Computed values

At the OFR2 level, V2Fe [Cmcm] shows a mean density of states in a window of roughly ±0.2 eV centred on EF of 0.943 states/eV per atom.
According to r²SCAN, VB3 [R-3m] (on the lattice of WB3) has a mean density of states in a window of roughly ±0.2 eV centred on EF of 0.436 states/eV per atom.
According to r²SCAN, B2 RuAl [Pm-3m] (+0.5% biaxial strain in the (110) plane) has a mean density of states in a window of roughly ±0.2 eV centred on EF of 0.768 states/eV per atom, an average vF of 5.761 10⁵ m/s, a polarization-averaged intraband plasma energy of 7.953 eV, a ρ × λ (directional average) of 5.610 10⁻¹⁶ Ω m², a total energy per atom referenced to zero strain of 0.895 meV atom⁻¹ and an average in-plane stress (σxx + σyy)/2 (tensile > 0) of 2.098 GPa.
According to SOGGA, Ti3Nb3Pt2 [Pmm2, No. 25] has a mean density of states in a window of roughly ±0.2 eV centred on EF of 0.662 states/eV per atom.
According to r2SCAN+SOC, GaAlNSb [R3m, No. 160] has a mean density of states in a window of roughly ±0.2 eV centred on EF of 0.199 states/eV per atom.
At the DFT-LDA level, Y2Pt2Te [P-6m2, No. 187] (cell parameters taken from Y2Ni2Te) shows a mean density of states in a window of roughly ±0.2 eV centred on EF of 0.321 states/eV per atom.
At the HSEsol level, BaCo2Ge2 [I4/mmm, No. 139] shows a mean density of states in a window of roughly ±0.2 eV centred on EF of 0.193 states/eV per atom.
According to r2SCAN+SOC, W3P [Pm-3n] has a mean density of states in a window of roughly ±0.2 eV centred on EF of 0.507 states/eV per atom.
According to MS1, WC-type HfS [P-6m2, No. 187] has a mean density of states in a window of roughly ±0.2 eV centred on EF of 0.065 states/eV per atom.
According to r²SCAN, V2Mo [P-3m1, No. 164] has a mean density of states in a window of roughly ±0.2 eV centred on EF of 1.078 states/eV per atom, an average vF of 3.498 10⁵ m/s, a polarization-averaged intraband plasma energy of 5.823 eV, an ωp (basal plane) of 5.979 eV, an intraband plasma frequency ωp (E ∥ c) of 5.496 eV and a ρ × λ (directional average) of 6.594 10⁻¹⁶ Ω m².
According to rev-vdW-DF2, LaNi2Ga [R-3m, No. 166] has a mean density of states in a window of roughly ±0.2 eV centred on EF of 0.695 states/eV per atom and an average vF of 3.961 10⁵ m/s.
At the optB88-vdW level, ScGeTe [P4/nmm, No. 129] shows a mean density of states in a window of roughly ±0.2 eV centred on EF of 0.517 states/eV per atom.
At the r²SCAN level, Ni3In2Ge [P6/mmm, No. 191] ((11-20) plane strained biaxially by -0.8%) shows a mean density of states in a window of roughly ±0.2 eV centred on EF of 0.538 states/eV per atom, a total energy per atom referenced to zero strain of 1.300 meV atom⁻¹ and an average in-plane stress (σxx + σyy)/2 (tensile > 0) of -1.584 GPa.
According to r²SCAN, CsCl-type IrAl (uniaxial strain ∥ [001]: -0.75%) has a mean density of states in a window of roughly ±0.2 eV centred on EF of 0.240 states/eV per atom, an average vF of 3.833 10⁵ m/s, a total energy per atom referenced to zero strain of 0.692 meV atom⁻¹ and an axial stress under uniaxial loading (tensile positive) of -2.310 GPa.
At the r²SCAN level, Ru3Ni2 [Cmmm, No. 65] shows a mean density of states in a window of roughly ±0.2 eV centred on EF of 1.266 states/eV per atom, a Voigt–Reuss–Hill shear modulus of 126.8 GPa, a Hill-averaged Young's modulus of 331.2 GPa, a ν (Hill average) of 0.306, an aggregate compressional wave velocity VP of 6.344 km/s and a transverse wave speed cT in a polycrystalline solid of 3.354 km/s.
At the SCAN level, Mg2YSi2 [P4/mmm] (-0.8% biaxial strain in the (001) plane) shows a mean density of states in a window of roughly ±0.2 eV centred on EF of 0.323 states/eV per atom.